Calculated properties

monoclinic Ga6In6P9Sb2As (Pm, monoclinic) was studied in DFT-LDA (remark: doubtful: it includes the strain energy of another functional's geometry), where its ΔE_mix vs. Pmm2 In2Ga2P3As and Pmm2 In2Ga2P3Sb equals 2.295 meV atom⁻¹.